First-principles data

Within GGA-PBEsol, the (100) facet of FePdP (space group P4/nmm, no. 129) (9.0 Å film) is found to have a magnetic moment per atom of 0.24 Bohr magnetons per atom.
Within r²SCAN, a neutral vacancy on the germanium sublattice (site 2 of 5) in Sn3Ge5 (space group Cm, no. 8) (32-atom cell) is found to have a mean outward relaxation of the nearest neighbours around the defect of -0.277 Å and a maximum displacement of a host atom from its unrelaxed position of 0.626 Å.
Within r²SCAN, a substitutional sulfur impurity at the nitrogen site in CaLa2SnN (space group P2/m, no. 10) (1 in 6) is found to have a lattice parameter along the a axis of 4.990 Å, a lattice parameter b of 5.167 Å, a unit-cell edge length c of 5.165 Å, a mean dopant-site bond length (CN = 6) of 2.740 Å and a ΔV/V (per-atom volumes) of 3.697 %.
A substitutional antimony impurity at the selenium site (site 4 of 5) in Zr2Pt3Se10 (space group P-3m1, no. 164) (1 in 30) was studied in r2SCAN+D3(BJ), where its substitution energy E_sub equals 2.40 eV.
Within GGA-PBEsol, GaAl4As2Sb3 (space group R3m) is found to have a formation energy per atom of -0.21 eV per atom.
Neutral hydrogen at an interstitial site in In5Sn2 (space group C2/m, no. 12) (28-atom cell) was studied in HSE, where its near-Fermi-level density of states (DOS, window half-width ≈ 0.4 eV) equals 0.415 states/eV per atom.
strontium hexafluorotitanate (space group R-3m, no. 166) was studied in GGA-PBEsol, where its stiffness matrix element C33 equals 119.9 GPa, its stiffness matrix element C44 equals 18.38 GPa, its isotropic Poisson ratio (VRH) equals 0.386, its longitudinal sound speed in the polycrystalline material equals 4.557 km s⁻¹, its transverse acoustic velocity vT in polycrystalline form equals 1.966 km s⁻¹ and its Debye characteristic temperature from elastic data equals 282.2 K.
A substitutional calcium impurity at the magnesium site (11-fold site) in Mg4Ag2Cu (space group R-3m, no. 166) (1 in 16) was studied in GGA-PBEsol, where its substitution energy E_sub equals 0.09 eV.
A neutral vacancy on the boron sublattice (site 1 of 3) in Al2B5N7 (space group Cm, no. 8) (42-atom cell) was studied in HSE (remark: doubtful), where its calculated widest DOS gap near the Fermi level EF equals 1.757 eV.
YZrCo2 (space group P4/mmm, no. 123) was studied in GGA-PBEsol (remark: without LO-TO splitting), where its highest phonon wavenumber at q = 0 (without LO–TO splitting) equals 214 1/cm.
Within GGA-PBEsol, Pb substituting for Sb (site 4 of 6) in a sheet of Sb2SSeTe (1 in 18) is found to have a calculated widest DOS gap near the Fermi level EF of 0.549 eV and a calculated E_gap (HOMO-LUMO) of 0.000 eV.
The (100) facet of La3Fe2B2N3 (space group I4/mmm, no. 139) (5.5 Å film) was studied in r²SCAN, where its vacuum work function equals 2.80 eV.